1. amorphous InGaZnO4 (cooled at 3 K/ps), O atom (bonded to 1 Ga and 2 Zn; 3.41 Å from the defect) at interstitial H (charge -1; as H on metal; nearest metals Ga at 1.6 Å, Zn at 2.0 Å, Zn at 2.4 Å, Ga at 3.1 Å and Zn at 3.1 Å): HSE06 on r²SCAN geometries (remark: such values missed their lab check; a learned potential made the glass; usually not the lowest form at this charge) electric quadrupole coupling constant C_Q of the O-17 nucleus -4.07 MHz